- tetragonal MoAu3 in #139: EAM (force field) (remark: doubtful: it relaxed to a cell whose proportions differ from the given one's by over 8%) volume 17.2 Å³ per atom
- trigonal ordered CdSe0.5S0.5 in #156, (3+3) SL: HSE volume 27.2 Å³ per atom